{"compound": "Li2VF4", "space_group": "Imma", "method": "r²SCAN+U", "r2SCAN+U BTE phonon MFP at 50% thermal conductivity accumulation at 300 K [nm]": 19.0, "relative weight of four-phonon processes in the scattering of heat-conducting phonons at 300 K (r2SCAN+U Boltzmann transport) [%]": 10.2}